Simulation summary

CdMn₅Te₆ (C2/m)
functional: PBE
formation energy from the elements: -0.06 eV atom⁻¹